Computed values

GAM gives triclinic W3FeS4 [P-1, No. 2] (remark: doubtful: it includes the strain energy of another functional's geometry) a formation energy from the elements of 0.02 eV/atom.

r²SCAN gives Al3Ga2P2As3 [Cm] a formation energy from the elements of -0.59 eV/atom.

PET-OMAD-S (machine-learned potential) predicts that orthorhombic Ta6V2Pd [Immm, No. 71] has a formation energy from the elements of -0.06 eV/atom.

rev-vdW-DF2 gives orthorhombic TiIrSi [Pnma, No. 62] (remark: doubtful: it includes the strain energy of another functional's geometry) a formation energy from the elements of -0.95 eV/atom.

HSE06 predicts that BeCdSi2As4 [I-4] has a formation energy from the elements of -0.22 eV/atom.

SevenNet-0 (machine-learned potential) gives Sb4N6O [Pnnm] a formation energy from the elements of 0.64 eV/atom.

HSE06 gives hexagonal Sn6PdSe2 [P-62m, No. 189] a formation energy from the elements of -0.05 eV/atom.

MS2 gives K2PbSnGeS4 [Cm] (remark: doubtful: it includes the strain energy of another functional's geometry) a formation energy from the elements of -0.74 eV/atom.

r2SCAN+D3(BJ)-ATM predicts that cubic perovskite CsMgF3 (initial space group: Pm-3m) has a formation energy from the elements of -3.49 eV/atom.

PET-OMAD-S (machine-learned potential) gives Sc5In4Ga [P4/mmm] a formation energy from the elements of -0.53 eV/atom.

PBEsol+D3(BJ) gives monoclinic MgZnO2 [C2/m, No. 12] (remark: doubtful: it includes the strain energy of another functional's geometry) a formation energy from the elements of -2.14 eV/atom.

PET-MAD-S 1.6 (machine-learned potential) predicts that Na2TcF6 [P-3m1] has a formation energy from the elements of -2.51 eV/atom.

PBEsol gives monoclinic MgP2O6 [C2/m, No. 12] a formation energy from the elements of -2.29 eV/atom.

HSE06 predicts that RbKH2I4 [I4] has a formation energy from the elements of -0.88 eV/atom.

BEEF-vdW gives Y4Au3Sb [I4/mmm] a formation energy from the elements of -0.83 eV/atom.

MACE-MPA-0 (machine-learned potential) predicts that tetragonal MoNi9As2 [P4/mmm, No. 123] has a formation energy from the elements of -0.09 eV/atom.

MACE-MPA-0 (machine-learned potential) gives Pb3Te4 [C2/m] a formation energy from the elements of -0.31 eV/atom.

LDA predicts that Pb2Si11C [Imm2] (remark: doubtful: it includes the strain energy of another functional's geometry) has a formation energy from the elements of 0.34 eV/atom.

mBEEF gives hexagonal Sc6MnAs2 [P-62m, No. 189] (remark: doubtful: it includes the strain energy of another functional's geometry) a formation energy from the elements of -0.66 eV/atom.

vdW-DF2 predicts that trigonal Fe3Co3Ni4 [P3m1, No. 156] (remark: doubtful: it includes the strain energy of another functional's geometry) has a formation energy from the elements of 0.06 eV/atom.

PBEsol predicts that tetragonal Li2InGaS4 [I-42m, No. 121] has a formation energy from the elements of -0.99 eV/atom.

HSE06 gives cubic NiGe [F-43m, No. 216] (remark: doubtful: it includes the strain energy of another functional's geometry) a formation energy from the elements of 0.38 eV/atom.

OFR2 gives Mg2Lu2Pt3 [R-3m] (remark: doubtful: it includes the strain energy of another functional's geometry) a formation energy from the elements of -0.99 eV/atom.

PBEsol predicts that tetragonal NbW2O6 [P42/mnm, No. 136] has a formation energy from the elements of -2.18 eV/atom.